First-principles data

Ba3PtAu2Sb3 (R32) by HSE06 hybrid DFT → bulk elastic modulus 53 GPa